## Li2AgBi (space group Fm-3m)
PBEsol results
theoretical band gap: 0.00 eV